Within HISS, defect complex of an oxygen vacancy and an added fluorine atom near the a-ZrO₂/a-Al₂O₃ heterointerface (1.8 Å into the a-ZrO₂ from interface 1) (remark: one site in one model; not checked against measurements) is found to have a binding energy of F relative to a free F atom (positive if bound), charge state +1 before and after binding of 6.57 eV and an energy required to remove the F atom to a free atom, with the Fermi level at the CBM of amorphous ZrO₂ of 6.00 eV. Within PBEsol on HSE06 geometries, a pair made of a substitutional Li impurity at the Ga site and a substitutional O impurity at the N site (Li_Ga–O_N) in alpha-gallium nitride (charge +1, spin 1, about C1 symmetry, nucleus: N with 3 Ga at 1.90 to 1.92 Å and 1 Li at 1.94 Å, 3.35 Å from the atom with the most spin) is found to have an a_iso(¹⁴N) of 2.95 MHz, a ¹⁴N anisotropic hyperfine constant b (A∥ = a + 2b) of 2.99 MHz, a C_Q(¹⁴N) of -1.07 MHz and a Voronoi spin population of the atom of 0.141 electrons. A substitutional Pt impurity at the Zr site (Pt_Zr) in monoclinic zirconium dioxide (spin state with total moment 1 μB for defect charge -3 and 0 μB for defect charge -4, metastable form of the defect at charge -3) was studied in DD-r²SCAN (remark: it has rearranged away from the named sites; one charge is never the lowest (negative U); such barriers missed their lab check, and real ones can be far lower), where its classical electron capture barrier at charge -3 from the configuration coordinate diagram equals 0.05 eV and its Marcus activation energy for electron capture by the defect in charge state -3 equals 0.06 eV. Within r²SCAN on HSE06 geometries, a substitutional Ir impurity at the Ge site (Ir_Ge) in rutile germania (No. 136) (charge 0, spin 1/2, about D2h symmetry, nucleus: O with 3 Ge at 1.88 to 1.91 Å, 3.93 Å from the atom with the most spin, mean of 8 alike) (remark: in a test radical the isotropic part was over 25% off the all-electron value) is found to have an a_iso(¹⁷O) of -1.03 MHz and an anisotropic ¹⁷O hyperfine coupling constant b (A∥ = a + 2b) of -0.58 MHz. Within TASK, an O vacancy with 2 H atoms added near the interface between amorphous Al₂O₃ and β-Ga₂O₃(2̄01) (0.7 Å into the a-Al₂O₃ from interface 2) (remark: one site in one model; shallow levels aren't counted; the passivant doesn't stay bonded at the defect; its depth differs with its charge) is found to have a favoured charge state q at E_F = E_VBM of β-Ga₂O₃ of 4 e and a stable charge state at E_F = CBM of β-Ga₂O₃ of 2 e. Within CCSD(T)//ωB97X-D3(BJ), the gas-phase proton-transfer reaction GeH₄ + CH₃C(O)OH → GeH₃OC(CH₃)(O) + H₂ (remark: the same calculation in ωB97M-V missed its lab check on activation energies; its basis overbinds saddles with such heavy atoms, so the barrier is probably too low) is found to have a ΔH‡(298 K) relative to separated reactants on the singlet surface of 157.2 kJ/mol. Within HSE06 ΔSCF on r²SCAN geometries, a pair made of a substitutional C impurity at the O site and a substitutional W impurity at the Hf site (C_O–W_Hf) in ordered Hf₀.₅Zr₀.₅O₂ (No. 7) (polar orthorhombic phase, Hf and Zr in alternate (001) planes, charge -2, on the O site with 2 Hf at 2.13 to 2.25 Å and 2 Zr at 2.13 to 2.26 Å, atom: W with 1 C at 1.87 Å and 5 O at 2.10 to 2.21 Å, part of the defect) (remark: such values missed their lab check, which had only other elements) is found to have a W 4f BE shift referenced to the tungsten-on-hafnium defect with charge +2 of -5.10 eV. The band of the Ga-O stretch of OH bonded to Ga (the higher in wavenumber of 2 such; one mode per cell) at the reacting site before the step O-ZrCl3* + H2O → O-ZrCl2(OH)* + HCl (earlier: ZrCl4 binds at O-H and loses Cl as HCl) on amorphous InGaZnO₄ surface carrying 6.9 × 10¹⁴ OH/cm² (cell area 1.2 nm²) was studied in PBEsol (remark: not checked against measurements; one small patch, and a learned potential made the glass; other bonds also changed, which the equation doesn't show; rough, from few k-points), where its absolute IR intensity A per cell (E ∥ surface, both directions summed) equals 110 km/mol.